At the LDA level, antipolar orthorhombic HfO2 (Pbca) with 6.25% of the cations replaced by Al and 3.12% of the anions by H (no applied stress, one SQS realization with cell contents Hf30Al2O62H2) (remark: not checked against measurements) shows a smallest pseudocubic lattice constant of 4.930 Å, a second-longest pseudocubic lattice parameter of 4.966 Å and a longest pseudocubic lattice parameter of 5.145 Å.
According to HSE06, t-phase Hf0.25Zr0.75O2 (P42/nmc) with 6.25% Y (cation-site basis) and 1.56% compensating O vacancies (O-site basis) (no applied stress, one SQS realization with cell contents Zr23Hf7Y2O63) (remark: not checked against measurements) has a smallest pseudocubic lattice constant of 5.087 Å, a second-longest pseudocubic lattice parameter of 5.093 Å and a longest pseudocubic lattice parameter of 5.178 Å.